rev-vdW-DF2 run on one tin atom incorporated on the tantalum sublattice of TaSi2 at 3.3 Å below the silicon-terminated (10-12) face (remark: metastable, as a structure with a displaced host atom lies lower) finished: Δz of Sn from the topmost clean-surface atoms (positive outward) = -2.71 Å, Sn displacement from the ideal lattice site = 0.61 Å, Sn–Si nearest-neighbour distance = 2.70 Å, Sn–Ta nearest-neighbour distance = 3.01 Å, partial charge on Sn from Bader analysis = 0.30 e, maximal displacement magnitude among host atoms = 0.98 Å
GGA-PBEsol run on polar orthorhombic (Pca21) HfO2 with Sn on 18.8% of the cation sites, stress-free, one quasi-random Hf26Sn6O64 cell, single domain, axis 1 the long one and 3 along the polarization as counted from fluorite (remark: not checked against measurements) finished: d33,f of a substrate-clamped film along the c axis = -6.38 pm/V
rev-vdW-DF2 run on NH2 adsorbed on Ir(111) precovered with 3.1 acac per nm², 1.61 nm² cell, acac: acetylacetonate (remark: the layer rearranges into a lower form than its reference; the layer has a lower arrangement that the search missed; the search may have missed a lower arrangement of the layer) finished: minimum adsorbate–surface N–Ir distance = 2.08 Å, d(N–H) in the adsorbate = 1.02 Å
rev-vdW-DF2 run on TiN(111), with a full layer of NH in the places of the next N, band of the antisymmetric Ti-N stretch of NH bonded to three Ti (mixed with the skeletal bend at NH bonded to three Ti; 6 modes per cell), 0.9 nm² cell (remark: not checked against measurements; an idealized termination; less sure, as it couples to atoms that were held) finished: surface-normal component of the infrared intensity per cell = 0.0 km/mol
CCSD(T)//ωB97X-D3(BJ) run on symmetric cleavage of gas-phase C2F6 to give CF3 + CF3, parent molecule: hexafluoroethane (remark: not checked against measurements) finished: energy required to break the bond at T = 0 K = 4.19 eV
HSE06 on r2SCAN geometries run on amorphous InGaZnO4, O atom (bonded to 2 In, 1 Ga and 1 Zn; 2.91 Å from the defect) at an O vacancy (charge 0; the missing O was bonded to 1 In, 1 Ga and 1 Zn; nearest metals Zn at 1.6 Å, Ga at 1.9 Å, In at 1.9 Å, Ga at 2.6 Å and Ga at 3.0 Å) (remark: such values missed their lab check; a learned potential made the glass) finished: NQCC C_Q for ¹⁷O = -1.50 MHz
binary-encounter-Bethe (BEB) theory on Hartree-Fock orbitals with an ωB97M-V threshold run on gaseous RuOI, name: iodooxoruthenium (remark: not checked against measurements; its ionization threshold is unsure; Hartree-Fock's electronic state may differ from DFT's; a ground state's spin is unsure) finished: maximum of the total ionization cross section σ_ion(E) for electron collisions = 11.0 Å², energy of the electron-impact ionisation cross-section maximum = 66 eV
HSE06 (partly with r2SCAN force constants) + T-matrix and Boltzmann transport run on zinc-blende Ge0.5Si0.5, iron replacing germanium (Fe_Ge), ordered model, neutral, 1e20 defects/cm³, 300 K, relaxation-time approximation (remark: the same calculation in r2SCAN missed its lab check; from a small supercell, whose images affect the defect strongly; the real, disordered material conducts heat much less well) finished: frequency below which phonons carry 50% of the heat = 1.9 THz, phonon mean free path at 50% cumulative thermal conductivity = 770 nm